Simulation summary

We ran r2SCAN on Br at a vacancy trap on the Sc sublattice of cubic ScAl₃ in Pm3̄m (Br in 12-fold Al coordination) (remark: not checked against measurements) and found that its Eb of interstitial Br to the vacancy (no ZPE, Eb > 0 for attraction) is 2.38 eV and its vacancy trapping energy of interstitial bromine with zero-point correction (positive when trapping is favorable) is 2.37 eV.